At the r2SCAN, quasi-harmonic to first order level, BeSiN2 (P-4m2, tetragonal) shows an α_c (300 K, r²SCAN) of 3.9 ×10⁻⁶ K⁻¹.

At the r2SCAN, quasi-harmonic to first order level, TbBO3 (C2/c, monoclinic) shows an α_c (300 K, r²SCAN) of 3.7 ×10⁻⁶ K⁻¹.